Calculated properties

AgSe3I in Pmna
functional: HSE06
calculated least direct gap: 2.22 eV
calculated band gap with spin-orbit coupling: 2.14 eV
calculated least direct gap with spin-orbit coupling: 2.16 eV

C16H12NiO12 in P-1
functional: HSE06
calculated least direct gap: 3.38 eV

Ta3TeI4Cl3 in P3m1
functional: HSE06
calculated least direct gap: 1.54 eV
calculated band gap with spin-orbit coupling: 1.47 eV
calculated least direct gap with spin-orbit coupling: 1.53 eV

phosphoryl nitride in P32
functional: HSE06
calculated least direct gap: 7.42 eV
calculated band gap with spin-orbit coupling: 7.16 eV

YVS4 in P-1
functional: HSE06
calculated least direct gap: 2.37 eV
calculated band gap with spin-orbit coupling: 2.22 eV

BaSnF4 in Cmcm
functional: HSE06
calculated least direct gap: 4.50 eV
calculated band gap with spin-orbit coupling: 4.27 eV
calculated least direct gap with spin-orbit coupling: 4.48 eV

CsPbPS4 in Pnma
functional: HSE06
calculated least direct gap: 3.28 eV
calculated band gap with spin-orbit coupling: 2.95 eV
calculated least direct gap with spin-orbit coupling: 3.00 eV

NaTlCa2Br6 in R3
functional: HSE06
calculated least direct gap: 4.80 eV
calculated band gap with spin-orbit coupling: 4.56 eV
calculated least direct gap with spin-orbit coupling: 4.56 eV

potassium orthomolybdate in C2/m
functional: r2SCAN
calculated least direct gap: 4.93 eV

NaLi4TaO5 in C2/m
functional: HSE06
calculated least direct gap: 5.44 eV
calculated band gap with spin-orbit coupling: 5.29 eV
calculated least direct gap with spin-orbit coupling: 5.34 eV

CsRbCd2Sb2 in P-3m1
functional: r²SCAN+rVV10
calculated least direct gap: 0.48 eV
calculated band gap with spin-orbit coupling: 0.29 eV

NaUSn2S6 in R3
functional: r²SCAN+rVV10
calculated least direct gap: 0.78 eV
calculated band gap with spin-orbit coupling: 0.55 eV